Calculated properties

Formula & Space group & Case & Functional & Density of electronic states g(E) within roughly 0.4 eV on either side of the Fermi level [states/eV per atom] \\
\hline
AuSbAsCl & P3m1 & at 4 GPa & DFT-LDA & 0.420 \\